## the aqueous cleavage of the Ge-O bond of Ge(GeH3)3-OGeH3 (a cluster model of germanium's native oxide) by F⁻, 3 further explicit waters, etchant at 1 mol/L, associative path
ωB97M-V/SMD//B3LYP-D4 results
remark: this method missed its lab check; the change with temperature is unreliable; rough, as its top isn't a saddle
Gibbs free energy barrier at 80 °C (largest rise from the reactants or any preceding minimum): 96.0 kJ/mol
common logarithm of the transition-state theory (TST) rate per bond per second in 1 molar etchant at 80 °C: -1.3

## the aqueous cleavage of the Ge-H bond of Ge(GeH3)3-H (a cluster model of germanium) by water (helped by H3PO4), 3 further explicit waters, etchant at 1 mol/L, direct path with no adduct
ωB97M-V/SMD//B3LYP-D4 results
remark: this method missed its lab check; the change with temperature is unreliable; ωB97M-V's barriers for Ge and SiGe are far above those from measured etch rates
Gibbs free energy barrier at 80 °C (largest rise from the reactants or any preceding minimum): 167.7 kJ/mol
common logarithm of the transition-state theory (TST) rate per bond per second in 1 molar etchant at 80 °C: -11.9
Gibbs free energy barrier at 160 °C (largest rise from the reactants or any preceding minimum): 183.7 kJ/mol
common logarithm of the transition-state theory (TST) rate per bond per second in 1 molar etchant at 160 °C: -9.2